- ordered In0.5Ga0.5Se in P4/mmm, +4.5% equibiaxial strain in (001), other strain components zero: PBE density of states within about 0.2 eV of the Fermi level 0.443 states/eV per atom
- HfN in F-43m: LDA density of states within about 0.2 eV of the Fermi level 0.332 states/eV per atom, mean Fermi velocity 7.235 10⁵ m/s
- Cu2NiSn in Pm, +4.5% shear, axes [001] and [010]: LDA (VWN) density of states within about 0.2 eV of the Fermi level 0.431 states/eV per atom
- TiMoSi2 in Pmm2: LDA density of states within about 0.2 eV of the Fermi level 0.461 states/eV per atom, mean Fermi velocity 5.184 10⁵ m/s
- BaSi2 in P6/mmm: PBE density of states within about 0.2 eV of the Fermi level 0.583 states/eV per atom
- HgCl in Pm-3m: r2SCAN+rVV10 density of states within about 0.2 eV of the Fermi level 0.880 states/eV per atom, mean Fermi velocity 3.948 10⁵ m/s, energy relative to the I4/mmm structure 452.6 meV/atom
- TaSi3Ge4 in P-4m2: PW91 density of states within about 0.2 eV of the Fermi level 0.534 states/eV per atom
- Ba2CuWO6 in I4/mmm: PBEsol density of states within about 0.2 eV of the Fermi level 0.259 states/eV per atom
- Al in Fm-3m, under 3 GPa pressure: PBE density of states within about 0.2 eV of the Fermi level 0.376 states/eV per atom, mean Fermi velocity 14.76 10⁵ m/s
- Mo3Ni2Al4 in C222: rev-vdW-DF2 density of states within about 0.2 eV of the Fermi level 0.808 states/eV per atom
- KBaInP2 in P-4m2: PBEsol (remark: doubtful) density of states within about 0.2 eV of the Fermi level 0.153 states/eV per atom
- CoCu in P-6m2, under biaxial strain of -1.6% in the (10-10) plane: WC density of states within about 0.2 eV of the Fermi level 1.042 states/eV per atom, mean Fermi velocity 3.105 10⁵ m/s, spin polarisation near the Fermi level -66.14 %, largest spin moment on one atom 1.611 μB